Crystal & Symmetry & Case & Theory & Remark & Substitution energy E_sub [eV] \\
\hline
A15 Nb3Si & Pm-3n & niobium-site hafnium, sublattice concentration 1/24 & SG4 & - & 0.36 \\
chalcopyrite cadmium silicon diphosphide & - & silicon-site antimony, sublattice concentration 1/8 & r2SCAN-L & - & 2.15 \\
LaPdAgAl2 & Cmme & aluminum-site zinc (5-fold site), sublattice concentration 1/12 & DFT (PBEsol) & - & 0.64 \\
BaH2At & Cm & astatine-site tellurium (22-fold site), sublattice concentration 1/8 & PET-MAD-S 1.6 (machine-learned potential) & doubtful & 1.30 \\
Hg2Zn2S3Te & Pm & zinc-site gallium (site 2 of 4), sublattice concentration 1/8 & PET-OMAD-S (machine-learned potential) & - & 0.37 \\
Sr4CaO5 & I4/m & calcium-site copper, sublattice concentration 1/4 & HSE06 hybrid DFT & doubtful: it includes the strain energy of another functional's geometry & 5.70 \\
La2Pd4ZnAl3 & C222 & Tl substituting for Al (4-fold site), 1 in 9 & HSE06 hybrid DFT & doubtful: it relaxed to a cell whose proportions differ from the given one's by over 8% & 0.76 \\
Cu3AsS4 & P-43m & Au substituting for As, 1 in 4 & DFT (PBEsol) & - & 0.72 \\
RuRhCoAl3 & P4mm & Ge substituting for Al (next to 4 Rh and 4 Ru), 1 in 12 & HSE06 hybrid DFT & - & 0.83 \\
Sc2CoGa & P4/mmm & cobalt-site rhodium, sublattice concentration 1/8 & r2SCAN meta-GGA & - & -1.32 \\
infinite-layer SrCuO2 & - & copper-site silicon, sublattice concentration 1/8 & r2SCAN+SOC & doubtful: it includes the strain energy of another functional's geometry & -5.21 \\
LaRuFeP2 & I-4m2 & Zr substituting for La, 1 in 5 & PET-MAD-S 1.6 (machine-learned potential) & - & 2.14 \\
Ti2Ni & Fd-3m & nickel-site platinum, sublattice concentration 1/8 & HSE06 hybrid DFT & doubtful: it includes the strain energy of another functional's geometry & -1.75 \\
A15 Mo3Pt & Pm-3n & Ag substituting for Pt, 1 in 8 & r2SCAN+SOC & - & 2.05 \\
wurtzite InAs & P63mc & Ag substituting for In, 1 in 18 & DFT (PBEsol) & doubtful & 1.75 \\
Nb2Mn3Pt & R-3m & platinum-site gold, sublattice concentration 1/4 & r2SCAN meta-GGA & - & 1.50 \\
LiCa2NTe & P4/mmm & Zn substituting for Li, 1 in 6 & HSE06 hybrid DFT & doubtful: it includes the strain energy of another functional's geometry & 1.10 \\
SrVNiAs2 & I-4m2 & nickel-site platinum, sublattice concentration 1/5 & DFT (PBEsol) & - & -0.19 \\
Cu2HgSiSe2Te2 & C2 & tellurium-site antimony, sublattice concentration 1/8 & r2SCAN meta-GGA & - & 0.81 \\
NbWAlC & P-3m1 & aluminum-site mercury, sublattice concentration 1/8 & r2SCAN-L & doubtful: it includes the strain energy of another functional's geometry & 1.49 \\
Mg4Pd2Ag3 & P-3m1 & magnesium-site cadmium (next to 7 Ag, 4 Mg and 3 Pd), sublattice concentration 1/16 & HSE06 hybrid DFT & - & 0.29 \\
orthorhombic silicon(IV) sulfide & - & silicon-site iridium, sublattice concentration 1/16 & MS-B86bl & doubtful: it includes the strain energy of another functional's geometry & 3.68 \\
Ta3W4Mo & P4/mmm & tantalum-site zirconium (site 2 of 2), sublattice concentration 1/12 & PET-MAD-S 1.6 (machine-learned potential) & - & 0.60 \\
SnW2MoS8 & P-6m2 & sulfur-site arsenic (site 2 of 4), sublattice concentration 1/24 & rVV10 & - & 1.83 \\
D019 WIr3 & P63/mmc & Ru substituting for W, 1 in 6 & SG4 & doubtful: it includes the strain energy of another functional's geometry & 1.70 \\
HfPtNi4 & F-43m & platinum-site cobalt, sublattice concentration 1/4 & MACE-MPA-0 (machine-learned potential) & - & 1.49 \\
Ag4Al5 & P-1 & silver-site lithium (site 1 of 2), sublattice concentration 1/16 & DFT-LDA & doubtful: it includes the strain energy of another functional's geometry & -0.36 \\
YRuIrB2 & I-4m2 & Ag substituting for Ru, 1 in 5 & DFT-LDA & doubtful: it includes the strain energy of another functional's geometry & 1.86 \\
Sr2Ag4BiSb3 & P-4m2 & antimony-site lead (4-fold site), sublattice concentration 1/12 & BEEF-vdW & doubtful: it includes the strain energy of another functional's geometry & 0.14 \\
tin(IV) sulfide (SnS2) & I4_1/amd & sulfur-site germanium, sublattice concentration 1/16 & r2SCAN meta-GGA & doubtful & 2.86 \\
Hf3CuGa3 & C2/m & hafnium-site tantalum (9-fold site), sublattice concentration 1/18 & SevenNet-0 (machine-learned potential) & - & 0.75 \\
MgCo & Fd-3m & Cu substituting for Co (site 1 of 2), 1 in 12 & DFT-LDA & doubtful: it includes the strain energy of another functional's geometry & 0.35 \\